DFT results

Task: estimate the PBEsol on HSE06 geometries result for interstitial H (charge -1; 0.4 Å into the Si from the Si/SiO2 interface at the channel's upper face; nearest its centre are H at 0.0 Å, Si at 1.6 Å and O at 2.3 Å) in a stack of HfO2/SiO2/Si(001) (remark: atoms' shifts narrowly missed their lab check; one small model of the interface).
Answer: initial-state Si 2p BE with the defect minus that without it, for one atom 1.6 Å from the defect center -0.97 eV, initial-state O 1s BE with the defect minus that without it, for one atom 2.3 Å from the defect center -1.08 eV, initial-state O 1s BE with the defect minus that without it, for one atom 2.6 Å from the defect center -0.39 eV, initial-state Si 2p core-electron binding energy shift (ΔCEBE) induced by the defect on one atom lying 2.7 Å from its centre, the lower in value of 2 classes at that radius -0.79 eV, defect-induced ΔE_B(Si 2p) (initial state, one atom 2.7 Å from the defect center, higher of 2 distinct values there) -0.23 eV and initial-state Si 2p BE with the defect minus that without it, for one atom 2.8 Å from the defect center -0.58 eV

Q: What does PBEsol on HSE06 geometries give for a Si dangling bond (backed by three O) (charge 0; spin moment 1 μB; 4.3 Å into the amorphous SiO2 from the interface; nearest its centre are Si at 0.0 Å, O at 1.6 Å and O at 1.6 Å) in a stack of (110)Si/SiO2 structure (remark: atoms' shifts narrowly missed their lab check; one small model of the interface)?
A: The initial-state Si 2p BE with the defect minus that without it, for one atom 0.0 Å from the defect center is 0.32 eV, the mean initial-state O 1s core-electron binding energy shift (ΔCEBE) induced by the defect on 3 atoms lying 1.6 Å from its centre is 0.11 eV, the initial-state Si 2p BE with the defect minus that without it, for one atom 2.9 Å from the defect center is 0.03 eV, the initial-state Si 2p BE with the defect minus that without it, for one atom 3.0 Å from the defect center is 0.02 eV, the initial-state Si 2p BE with the defect minus that without it, for one atom 3.2 Å from the defect center is 0.03 eV and the initial-state O 1s BE with the defect minus that without it, for one atom 3.2 Å from the defect center is 0.02 eV.

Task: estimate the PBEsol on HSE06 geometries result for interstitial H (charge -1; 2.5 Å into the 4H-SiC from the interface at the Si face (0001) of 4H-SiC; nearest its centre are H at 0.0 Å, Si at 1.7 Å and Si at 1.8 Å) in a stack of SiO2 on the polar planes of SiC (4H polytype) (remark: atoms' shifts narrowly missed their lab check; one small model of the interface).
Answer: initial-state Si 2p BE with the defect minus that without it, for one atom 1.7 Å from the defect center -0.67 eV, mean initial-state Si 2p core-electron binding energy shift (ΔCEBE) induced by the defect on 2 atoms lying 1.8 Å from its centre -0.49 eV, initial-state Si 2p BE with the defect minus that without it, for one atom 1.9 Å from the defect center -0.48 eV, mean initial-state C 1s core-electron binding energy shift (ΔCEBE) induced by the defect on 3 atoms lying 2.2 Å from its centre -0.68 eV, initial-state C 1s core-electron binding energy shift (ΔCEBE) induced by the defect on one atom lying 2.3 Å from its centre, the lower in value of 2 classes at that radius -0.69 eV and initial-state ΔBE(C 1s) due to the defect (avg. of 2 atoms, higher ΔBE of 2 site types 2.3 Å from defect center) -0.54 eV